Computed values

[r²SCAN] Ca₂P₂S₆ (space group No. 14): isochoric specific heat at 298 K = 0.638 J/(g K)
[r2SCAN+U] strontium manganese iridium oxide SrMnIrO₆ (space group No. 149): formation energy = -1.8 eV/atom
[r2SCAN + spin-orbit coupling] wurtzstannite CdCu₂GeS₄, n-type carriers (remark: The undoped crystal's own electrons and holes change the coefficient by 10 μV/K or more up to 10¹⁸ per cm³ at 900 K, and the second set's often at heavier doping and lower temperature too. Those values hang on the gap, and on giving electrons and holes the same relaxation time. r2SCAN usually makes a gap too narrow. HSE06 gives these bands a gap of 1.67 eV): highest power factor over relaxation time (300 K) = 1.5 ×10¹⁰ W/(m K² s), highest power factor over relaxation time (600 K) = 4.1 ×10¹⁰ W/(m K² s), highest power factor over relaxation time (900 K) = 9.6 ×10¹⁰ W/(m K² s)
[r2SCAN+U and HSE06] BaTiF5 (space group C2/c): electronic permittivity = 2.07, ionic permittivity = 5.18, refractive index = 1.44, birefringence = 0.016, reflectance below the gap = 0.032, electronic polarisability = 8.16 Å³ per formula unit
[r²SCAN] Sr₆YGaB₆O₁₈ (space group No. 148), 600 K: median free path (heat carriers) = 9.8 nm, median speed (heat carriers) = 2.9 km/s, median lifetime (heat carriers) = 2.5 ps
[r2SCAN+U] perovskite MnRbF₃ (space group No. 221): rms displacement along one axis at 0 K (Rb) = 0.049 Å, rms displacement along one axis at 0 K (Mn) = 0.042 Å, rms displacement along one axis at 0 K (F) = 0.070 Å
[HSE06 + spin-orbit coupling] RbPt2Se3 (space group R-3m): undoped carriers of each sign (900 K) = 1.5e+16 per cm³
[r2SCAN+U and PBEsol+U] nickel gallium sulfide Ni₂GaS₃ (space group No. 9): largest shear thickness coupling k2 = 4.0 %, largest clamped film e31f = 0.60 C/m², largest harvesting figure = 3.0 GPa